DFT results

Task: estimate the r2SCAN on HSE06 geometries result for the Mn(Ga)-Mg(Ga) complex in gallium mononitride (charge -1, spin 2, about Cs symmetry, nucleus: Ga with 4 N at 1.92 to 1.96 Å, 3.21 Å from the atom with the most spin, mean of 2 alike) (remark: the isotropic part lacks core polarization; in a test radical the isotropic part was over 25% off the all-electron value).
Answer: gallium-69 contact hyperfine constant 12.9 MHz and anisotropic part (A∥ − a_iso)/2 of the ⁶⁹Ga hyperfine interaction 0.72 MHz